Calculated properties

CuFePd2 (P4/mmm) by r2SCAN => lowest optical phonon frequency at Γ (imaginary shown as negative) 103.9 1/cm